DFT results

r2SCAN gives O interstitial at the perfect screw dislocation in gallium arsenide (GaAs) (F-43m, cubic) (Burgers vector 1/2⟨110⟩, line along ⟨110⟩, core structure: glide set, reconstructed with a double period, one defect per 16.0 Å of line) a dNN(O) at the dislocation core, q = 0 of 1.82 Å, a Löwdin Q(O), core site, charge state 0 of -0.75 e, a distance of the lowest-energy site from the dislocation core centre, charge state 0 of 0.5 Å and a ΔV/V (Voronoi) of its most favorable site in the clean core (q = 0) of 3.7 %.